First-principles data

Calculations on Pb3SeTe2 in P-3m1 with GGA-PBEsol yield a lattice constant a of 4.476 Å, a lattice constant c of 10.95 Å, a density of 8.353 g/cm³, a mean distance to the nearest neighbour of 3.141 Å and a shortest distance between two atoms of 3.074 Å.
With GGA-PBEsol, we obtain for a molybdenum-for-rhenium substitution (Mo_Re) in CsReO4 in Fddd (1 in every 4 substituted) a lattice constant a of 8.269 Å, a lattice constant b of 8.452 Å, a lattice constant c of 14.66 Å, a mean distance from the doped site to its 4 nearest neighbours of 1.773 Å and a change in volume per atom of 0.186 %.